According to WC, an atomically thin sheet of Se8TiWZr2 has a work function Φ of 5.04 eV. At the DFT (LDA) level, an atomically thin sheet of MoS2 shows a work function Φ of 5.92 eV. At the DFT-PBEsol level, an atomically thin sheet of Br2CoO2Ti (uniaxially strained in-plane by -1%, normal to a shortest lattice vector) (remark: doubtful) shows a work function Φ of 5.72 eV. According to DFT-PBE, an atomically thin sheet of Hf2S3Te3 (ε_biax = +3% in plane) has a work function Φ of 4.80 eV. At the DFT-PBE level, a sheet of CuO (on the lattice of SnO) shows a work function Φ of 4.51 eV. At the DFT-PBE level, a sheet of TaSnS4 (on the lattice of TaSnSe4) shows a work function Φ of 5.59 eV. According to DFT-PBE, a sheet of NbWS4 has a work function Φ of 5.92 eV. At the DFT-PBEsol level, an atomically thin sheet of NbS2 (ε_biax = +1.5% in plane) shows a work function Φ of 6.14 eV. According to DFT-r2SCAN, an atomically thin sheet of STe3Ti2 (ε_biax = -3% in plane) (remark: doubtful) has a work function Φ of 4.91 eV. At the DFT-r2SCAN level, an atomically thin sheet of NbSe4W shows a work function Φ of 5.48 eV. At the DFT-r2SCAN level, an atomically thin sheet of MoSe10Sn2Ti2 shows a work function Φ of 5.65 eV. According to DFT-r2SCAN, an atomically thin sheet of IrO2 (ε_biax = +2% in plane) has a work function Φ of 6.68 eV. At the DFT-PBEsol level, an atomically thin sheet of Mo3Se4 shows a work function Φ of 4.77 eV. According to vdW-DF-cx, an atomically thin sheet of Mo2NbS5Se3W (ε_biax = +2% in plane) (remark: doubtful) has a work function Φ of 5.76 eV. According to DFT-PBEsol, an atomically thin sheet of Se4TiZr (ε_biax = -0.5% in plane) has a work function Φ of 5.36 eV. At the DFT-PBEsol level, an atomically thin sheet of AgGaSeTe (remark: doubtful) shows a work function Φ of 5.50 eV. According to DFT-PBE, an atomically thin sheet of Nb2S3Se (ε_biax = +2.4% in plane) (remark: doubtful) has a work function Φ of 6.04 eV. According to DFT (LDA), a sheet of Hf2Ti2S4TeSe3 (-1.5% uniaxial strain along a shortest lattice vector) (remark: doubtful) has a work function Φ of 5.59 eV. At the DFT-PBEsol level, an atomically thin sheet of AsGe2V (ε_biax = +1% in plane) (remark: doubtful) shows a work function Φ of 4.44 eV. At the DFT-PBEsol level, an atomically thin sheet of MoTe4W shows a work function Φ of 4.45 eV. According to DFT-PBEsol, an atomically thin sheet of S4VW (ε_biax = +1.6% in plane) has a work function Φ of 5.95 eV. At the DFT-PBEsol level, an atomically thin sheet of MoReSe4 (ε_biax = -1% in plane) shows a work function Φ of 4.31 eV. According to optB86b-vdW, an atomically thin sheet of Se4SnV (ε_biax = +0.75% in plane) has a work function Φ of 5.69 eV. At the DFT-r2SCAN level, a sheet of NbTe2 (on the lattice of VTe2) shows a work function Φ of 4.75 eV. At the DFT-PBEsol level, an atomically thin sheet of S4SnV (ε_biax = +1% in plane) shows a work function Φ of 5.99 eV. According to rev-vdW-DF2, an atomically thin sheet of S2Se2SnTi has a work function Φ of 6.05 eV. According to DFT-PBE, a sheet of NbO2 has a work function Φ of 7.05 eV. According to DFT-PBE, a sheet of PdNb2S6 (+1.2% biaxial strain in its plane) has a work function Φ of 5.60 eV. At the DFT-PBE level, an atomically thin sheet of S3SiZn (remark: doubtful) shows a work function Φ of 5.26 eV. At the DFT-PBE level, a sheet of VS2 shows a work function Φ of 5.44 eV. At the DFT (LDA) level, an atomically thin sheet of Se2Ta (uniaxial Δa/a0 = +1.5%, with a the shortest lattice vector) shows a work function Φ of 5.67 eV. According to DFT-PBE, an atomically thin sheet of Nb2S8TaV (ε_biax = +2.4% in plane) has a work function Φ of 5.46 eV.